{"formula": "nickel disilicide", "case": "close-packed ledge of type A, with a fourfold microfacet, on (111)-oriented surfaces, fluorite (C1) lattice, unreconstructed, monolayer-high step", "xc": "RPBE on rescaled PBEsol geometries", "remark": "the same calculation in r2SCAN+rVV10 missed its lab check; not converged with the slab's thickness or the k-mesh", "step energy ratio β/β_B (per unit length, B = close-packed step with a triangular microfacet)": 2.05}